Computed values

free pair of neutral rubidium and yttrium atoms, state: lowest found, ratio: interaction energy / unscreened nuclear repulsion energy by scalar-relativistic r²SCAN (remark: not checked against measurements) => screening function (2.2 Å apart) 0.000329, screening function (2.4 Å apart) 0.000176, screening function (2.6 Å apart) 8.44e-05, screening function (2.8 Å apart) 2.58e-05, screening function (3 Å apart) -1.28e-05, screening function (3.25 Å apart) -4.04e-05